[r2SCAN+rVV10] clean Ru(0001), tris(acetylacetonato)rhodium adsorbed on a full inhibitor layer of aniline (bound by aniline → C6H6N* + ½ H2; 1.9 per nm²), less one molecule per cell,, supercell area of 1.57 nm²: shortest distance from the molecule's O to the surface's Ru = 2.14 Å, shortest distance from the molecule's C to the surface's Ru = 2.13 Å, vertical position of the precursor's Rh atom relative to the topmost non-hydrogen atom of the unperturbed layer, positive above = 1.3 Å, net QTAIM (Bader) charge of the adsorbed species = -0.99 e